{"formula": "SiOCH model surface of methylated a-SiO2 (2.8 Si-CH3/nm², 1.4 OH/nm²)", "case": "2,2,6,6-tetramethyl-3,5-heptanedione (enol) adsorbed, 1.45 nm² supercell", "xc": "transition-state theory on HSE06-D3(BJ)//r²SCAN+rVV10", "remark": "not checked against measurements; one patch of a glass that a learned potential made; the slab may have a lower form", "Arrhenius desorption activation energy of the intact molecule at 250 °C [eV]": 1.04, "log10[k_des,mol (s⁻¹)] at 150 °C": 6.4, "log10[k_des,mol (s⁻¹)] at 250 °C": 8.8, "log10[k_des,mol (s⁻¹)] at 350 °C": 10.4, "log10[k_des,mol (s⁻¹)] at 450 °C": 11.5}
{"formula": "BHOC(CH3)(CHC(CH3)(O))/Rh(111)", "xc": "r²SCAN+rVV10//rev-vdW-DF2", "remark": "the same calculation in rev-vdW-DF2 missed its lab check; the slab's lower magnetic state isn't used", "formation energy ΔE_f with respect to gaseous BH3, H2O, CH4 and H2 [eV]": 1.70}
{"formula": "product complex of the gas-phase silylation Pt(MeCp)(CH3)3 + SiH4 → Pt(SiH3)(CH3)3 + MeCpH", "case": "singlet; MeCpH: 1-methylcyclopentadiene", "xc": "PBE0-D3(BJ)//ωB97X-D3(BJ)", "remark": "not checked against measurements", "relative enthalpy ΔH at 298 K (isolated reactants taken as zero) [kJ/mol]": -26.1}
{"formula": "Si(111), with one H on each top Si atom", "case": "etch step (*Si)3Si• + PF5(g) → (*Si)3SiF + PF4(g) (the dangling bond taking F from PF5), 1.15 nm² cell", "xc": "rev-vdW-DF2//r²SCAN+rVV10", "remark": "not checked against measurements", "E_ads = E(surface + reactant) − E(surface) − E(reactant) [eV]": -0.21, "ΔE_rxn with reactants and products at infinite separation [eV]": -0.39, "energy of the adsorbed products relative to the separated reactants [eV]": -0.62, "desorption energy of the gas-phase product [eV]": 0.23}
{"formula": "NH2 on F-terminated monoclinic ZrO2(-111), 18.0 F per nm²", "case": "molecularly adsorbed at 0.75 per nm²", "xc": "r²SCAN+rVV10", "remark": "the surface is metastable, as it has a lower form", "slab deformation energy [eV]": 0.37, "ΔE_def of the adsorbate [eV]": 0.03, "interaction term of the adsorption energy, with adsorbate and surface in their deformed geometries [eV]": -1.51, "ΔE_c,nl on adsorption (nonlocal dispersion term) [eV]": -0.16, "ΔZPE of adsorption [eV]": 0.13, "harmonic wavenumber of the highest-frequency adsorbate mode [1/cm]": 3532}
{"formula": "amorphous In2O3 (a-In2O3)", "case": "O atom (bonded to 4 In at 2.11 to 2.23 Å), pristine, quenched model 4", "xc": "DFT-r2SCAN", "remark": "such values missed their lab check; a learned potential made the glass", "electric quadrupole coupling constant C_Q of the O-17 nucleus [MHz]": 1.88, "EFG asymmetry parameter η": 0.17}
{"formula": "hexagonal wurtzite GaN having Be on 18.8% of its cation sites and compensating vacancies on 6.25% of its N sites", "case": "zero stress, single Ga39Be9N45 SQS, lowest-energy unconstrained switching path found, 48 f.u. reversed", "xc": "r²SCAN+rVV10", "remark": "not checked against measurements", "polarisation switching barrier [meV per formula unit]": 100.3}
{"formula": "single Co atom on freestanding monolayer 1H-WS2 with an O_S substitutional defect in the upper face", "xc": "r²SCAN+rVV10", "remark": "this method missed its lab check", "adsorption energy at the most stable site, relative to the isolated atom (positive = bound) [eV]": 2.14, "energy at the top of the pass-through barrier, relative to the atom far from the sheet [eV]": 1.67, "energy of the Co atom at its global minimum site, bulk Co as reference [eV]": 2.76, "transition-state energy for passing through the sheet, relative to bulk Co [eV]": 6.56, "energy relative to an adatom on the pristine sheet at its deepest site [eV]": 0.01, "energy of the penetration transition state referenced to the adatom on the pristine sheet [eV]": 3.81}
{"formula": "Ca/O co-substituted wurtzite Al0.67Sc0.33N (4.17% of cation sites Ca, 4.17% of anion sites O)", "case": "zero stress, single Al30Sc16Ca2N46O2 SQS, homogeneous polarization switching via the nonpolar h-BN-like phase", "xc": "DFT-PBEsol", "remark": "not checked against measurements", "polarisation switching barrier [meV per formula unit]": 60.8, "end-point energy difference of the switching path (final minus initial) at fixed dopant arrangement [meV per formula unit]": 5.4, "ferroelectric polarization P_s along c, half of the total reversal 2P_s [μC/cm2]": 98.4}
{"formula": "amorphous In-Zn-O with In:Zn = 1:1", "case": "O atom (bonded to 3 In and 1 Zn; 3.92 Å from the defect) at an O vacancy holding two H (charge +2; as one H on metal and a hydroxyl; the missing O was bonded to 4 In; nearest metals In at 2.0 Å, In at 2.1 Å, In at 2.4 Å, In at 2.6 Å and In at 3.5 Å)", "xc": "LAK on r²SCAN geometries", "remark": "such values missed their lab check; a learned potential made the glass", "electric quadrupole coupling constant C_Q of the O-17 nucleus [MHz]": -1.71}
{"formula": "short-circuited metal-ferroelectric-metal stack of orthorhombic Pca2_1 Hf0.5Zr0.5O2(001) with VO2-terminated SrVO3(001) on both sides", "case": "8 cation planes thick, ordered alloy, cubic perovskite SrVO3 strained to fit the film, abrupt single-domain model, polarization counted from cubic fluorite", "xc": "r²SCAN+rVV10", "remark": "not checked against measurements; the electrode is strained by up to 6.8%; an electrode reconstructed; sensitive to spin", "electric flux density at the center of the film [μC/cm2]": 57.0}
{"formula": "zinc-blende Si0.5Ge0.5", "case": "complex formed by carbon substituting for silicon and a silicon monovacancy (CSi–VSi), an ordered alloy, charge -1, spin 1/2, about Cs symmetry, nucleus: Ge with 3 Si at 2.42 to 2.45 Å, 3.38 Å from the atom with the most spin", "xc": "DD-PBE0 on HSE06 geometries", "remark": "the ground state is unsure; may be spin-contaminated; rough, as it's sensitive to the k-mesh; the isotropic part lacks core polarization", "isotropic hyperfine coupling A_iso of the ⁷³Ge nucleus [MHz]": -43.7, "uniaxial part (A∥ − A_iso)/2 of the Ge-73 hyperfine tensor [MHz]": -1.23}
{"formula": "amorphous In-Ga oxide (In:Ga = 1:2)", "case": "In atom (neighbours O at 2.10, 2.13, 2.15, 2.15 and 2.23 Å; nearest metal Ga at 3.18 Å; 3.82 Å from the defect) at an O vacancy holding one H (charge 0; as H on metal; the missing O was bonded to 3 In and 1 Ga; nearest metals Ga at 1.8 Å, In at 2.2 Å, In at 2.4 Å, In at 2.8 Å and Ga at 3.0 Å)", "xc": "LAK on r²SCAN geometries", "remark": "not checked against measurements; a learned potential made the glass; the isotropic part lacks core polarization; this form is never the stable one in HSE06", "isotropic hyperfine constant A_iso of ¹¹⁵In [MHz]": 79.0, "A_min(¹¹⁵In) (hyperfine principal value of smallest magnitude) [MHz]": 76.0, "intermediate-magnitude principal value of the ¹¹⁵In hyperfine tensor [MHz]": 77.0, "principal value of A(¹¹⁵In) with the largest magnitude [MHz]": 84.0}
{"formula": "NH3 on the Si-terminated IrSi(011) surface (axes b < a < c)", "xc": "detailed balance with unit sticking on optB88-vdW//rev-vdW-DF2", "remark": "the same calculation in rev-vdW-DF2 missed its lab check on binding energies", "common logarithm of the desorption rate coefficient k_des in s⁻¹ at 200 °C": 3.8, "common logarithm of the desorption rate coefficient k_des in s⁻¹ at 300 °C": 5.8, "common logarithm of the desorption rate coefficient k_des in s⁻¹ at 400 °C": 7.1}
{"formula": "Ga0.75Sc0.25N (wurtzite), Gd content 4.17% of cation sites", "case": "0 GPa, Ga34Sc12Gd2N48 quasirandom supercell, single configuration", "xc": "DFT-HSE06", "remark": "not checked against measurements", "κ_⊥ (static, perpendicular to c, fixed strain)": 10.35, "static relative permittivity ε_r along c at constant strain": 12.70}
{"formula": "Al0.75Sc0.25N (wurtzite), Ga content 16.7% of cation sites", "case": "(0001) film, ε_xx = ε_yy = -2%, single SQS cell (Al28Sc12Ga8N48)", "xc": "DFT (LDA)", "remark": "not checked against measurements", "cell length a [angstrom]": 3.143, "unit-cell edge c [angstrom]": 5.104}
{"formula": "AlSb (aluminium antimonide)", "sg": "#216", "case": "carbon substituting for aluminum (CAl), charge state +1, free-carrier scattering neglected", "xc": "PBEsol (partly with r²SCAN force constants) + T-matrix and Boltzmann transport", "remark": "the same calculation in r2SCAN missed its lab check on dopants that give free carriers; the defect's scattering is probably a little low", "threshold defect concentration (10% decrease in lattice thermal conductivity κ_lat, 300 K) [per cm³]": 1.1e+19, "threshold defect concentration (50% decrease in lattice thermal conductivity κ_lat, 300 K) [per cm³]": 2.2e+20}
{"formula": "fluorinated β-Ga2O3(010) with 11.6×10¹⁴ F/cm²", "case": "reaction Ga* + F* + Zn(C2H5)2(g) → Ga(C2H5)* + ZnF(C2H5)(g) at a top Ga atom (originally bonded to 3 F and 2 O), 1.37 nm² surface cell", "xc": "r²SCAN+rVV10", "remark": "not checked against measurements; the surface is metastable, as it has a lower form", "ligand uptake energy (negative = exothermic) [eV]": -0.28}
{"formula": "reaction cyclo[CH(SiCl2)CHCHCHCH]* → (Cp)* + SiCl2* on Sc/Si-terminated ScSi(010) (axes c < a < b)", "xc": "rev-vdW-DF2", "remark": "the saddle is mainly another motion than the bond's breaking; further bonds break past the saddle", "Si–C distance in the transition state, breaking bond [angstrom]": 1.98, "magnitude of the imaginary frequency at the transition state in the rigid-slab approximation [1/cm]": 11, "net QTAIM charge on the adsorbate in the transition state [e]": -1.35, "zero-point energy correction to the forward activation energy [eV]": -0.04}
{"formula": "adsorbate-free Cu(111) surface", "case": "ordered monolayer of the carboxylic acid C12H22O2 (R-COOH → RCOO* + ½ H2, R = undec-10-enyl), 4.55 molecules per square nanometre, with 1 in the computational cell", "xc": "BEEF-vdW on rev-vdW-DF2 geometries", "remark": "not checked against measurements", "monolayer formation energy per molecule from the uncoated substrate and the vapor (negative values favorable) [eV]": -1.10, "substrate work function before coating [eV]": 4.98}
{"formula": "RuSi (ruthenium monosilicide)", "sg": "#221", "case": "1/2[11-1](112) slip", "xc": "DFT-r2SCAN", "remark": "not checked against measurements", "ideal shear strength (atoms relaxed only normal to the slip plane) [GPa]": 21.22, "generalized stacking fault energy (GSFE) at the end of the slip path, relaxed only normal to the fault plane [mJ/m²]": 1884}
{"formula": "wurtzite-structure AlN with 6.25% anion-site occupancy by oxygen and 2.08% charge-compensating metal-site vacancies", "case": "epitaxial (0001) film, in-plane biaxial strain of +2%, Al47N45O3 supercell", "xc": "DFT-r2SCAN", "remark": "the same calculation in HSE06 missed its lab check", "calculated band-gap energy (counting any defect levels) [eV]": 3.67}
{"formula": "gaseous Co(PF3)2", "case": "name: bis(trifluorophosphine)cobalt", "xc": "ωB97X-D3(BJ)", "zero point energy (ZPE) [eV]": 0.564}
{"formula": "antipolar Hf0.5Zr0.5O2 (orthorhombic, Pbca, No. 61) with cation-site occupancies of 12.5% La and 6.25% Ce and a compensating O-site vacancy fraction of 3.12%", "case": "0 GPa, Hf13Zr13La4Ce2O62 quasirandom supercell, single configuration", "xc": "HSE06 on r²SCAN+rVV10 geometries", "remark": "not checked against measurements; the antipolar phase is strongly distorted", "calculated band-gap energy (counting any defect levels) [eV]": 3.54}
{"formula": "reaction W(CH3)2* + H* → W(CH3)* + CH4* on tetragonal WSi2(112)", "xc": "non-spin-polarized r²SCAN+rVV10//rev-vdW-DF2", "remark": "the same calculation in rev-vdW-DF2 missed its lab check; these minima needn't be the lowest", "E_a (forward, from the last local minimum before the TS) [eV]": 0.113, "reverse activation barrier from the local minimum immediately after the transition state [eV]": 0.906}
{"formula": "Zn/Zr co-doped zinc-blende GaN (12.5% Zn and 12.5% Zr, as fractions of cation sites)", "case": "0 GPa, Ga36Zn6Zr6N48 quasirandom supercell, single configuration", "xc": "r²SCAN+rVV10", "remark": "not checked against measurements", "cell length a [angstrom]": 4.563}
{"formula": "CoO(acac)(a) → CoO(a) + acac(a) on cobalt(0001)", "case": "acac: acetylacetonate", "xc": "r²SCAN+rVV10//rev-vdW-DF2", "remark": "the same calculation in rev-vdW-DF2 missed its lab check; the saddle has no imaginary mode on a rigid slab", "reaction barrier measured from the adsorbed reactant [eV]": 0.90}
{"formula": "bare anatase TiO2(101)", "case": "C atom (bonded to 3 H and O) of intact adsorbed MeOH, coverage 0.86 per nm²", "xc": "r²SCAN on r²SCAN+rVV10 geometries", "ground-state Bader charge of C [e]": 0.40, "Bader atomic charge q(C) in the core-hole final state, hole charge counted [e]": -0.61, "change in adsorbate Bader electron population from the ground state to the core-hole state (overestimates electron transfer)": 0.11}
{"formula": "one I atom filling a monovacancy 2.2 Å beneath the Nb(110) surface", "xc": "RPBE on rescaled rev-vdW-DF2 geometries", "remark": "the same calculation in rev-vdW-DF2 missed its lab check on pure metals", "energy to replace one niobium atom with iodine, referred to gaseous HI less half a molecule of H2 and to solid niobium [eV]": 2.26, "energy of the impurity at this site relative to the same kind of site 4.6 Å deep (negative means more stable here) [eV]": 0.61}
{"formula": "reduced-density amorphous InGaZnO4 (ρ = 4.75 g cm⁻³)", "case": "O atom (bonded to 1 In and 2 Ga at 1.85 to 2.24 Å), pristine, quenched model 2", "xc": "HSE06 on r²SCAN geometries", "remark": "such values missed their lab check; a learned potential made the glass", "electric quadrupole coupling constant C_Q of the O-17 nucleus [MHz]": -5.06}
{"formula": "amorphous Ga-Zn-O with Ga:Zn = 1:2", "case": "Zn atom (bonded to 4 O at 1.91 to 2.01 Å), pristine, quenched model 1", "xc": "LAK on r²SCAN geometries", "remark": "such values missed their lab check; a learned potential made the glass", "zinc-67 quadrupolar coupling C_Q [MHz]": 14.1}
{"formula": "a single Ru adatom on Pt(100)", "xc": "DFT-PBEsol", "remark": "the same calculation in r2SCAN+rVV10 missed its lab check on metal adatoms", "adatom binding energy relative to the free atom (negative = bound) [eV]": -6.360}